We ran DFT-r2SCAN on Pd$_{3}$Sb (Pm$\bar{3}$m, #221) and found that its bulk modulus is 160 GPa.
When IrSe2 (Pa-3) is calculated with DFT-r2SCAN, the bulk modulus is 147 GPa.
We ran MACE-MPA-0 (machine-learned potential) on Al$_{2}$InNi$_{4}$Y (R$\bar{3}$m, #166) and found that its bulk modulus is 83 GPa.
We ran rVV10 on C$_{14}$H$_{8}$Se$_{2}$ (P2$_{1}$/c, #14) and found that its bulk modulus is 13 GPa.
We ran DFT-r2SCAN on anti-Ruddlesden–Popper Ca4As2O (I4/mmm) and found that its bulk modulus is 62 GPa.
We ran r²SCAN+D3(BJ) on Ga$_{2}$Mg$_{2}$S$_{2}$Se$_{3}$ (P$\bar{3}$m1, #164) and found that its bulk modulus is 38 GPa.
We ran DFT-r2SCAN on AgYO$_{2}$ (R$\bar{3}$m, #166) and found that its bulk modulus is 116 GPa.
We ran MACE-MPA-0 (machine-learned potential) on Cr$_{9}$Hf$_{2}$Sc (R$\bar{3}$m, #166) and found that its bulk modulus is 196 GPa.